Calculated properties

compound  space group  theory  result
Ca3MnN3  #167  DFT (r2SCAN)  largest atomic moment 1.22 μB; magnetisation 0.21 T; size of the spin polarisation at Fermi level 100 %; lead of parallel spins over the best other order 42 meV per magnetic atom
MgTiN2  #227  DD-r2SCANH  computed band gap 0.88 eV